Simulation summary

| Compound | Case | Method | Remark | one-step Gibbs free energy barrier at 298 K and 1 bar relative to the separated reactants [kJ/mol] | one-step Gibbs free energy barrier at 500 K and 1 bar relative to the separated reactants [kJ/mol] |
|---|---|---|---|---|---|
| gas-phase reaction Li(iPr-amd) + H2O → Li(OH) + HiPr-amd | iPr-amd: N,N'-diisopropylacetamidinato | ωB97M-V//PBE0-D3(BJ) | not checked against measurements; the saddle lies below the separated products; the reactants first form a complex; the barrier from the reactants' complex may be much higher | -18 | 13 |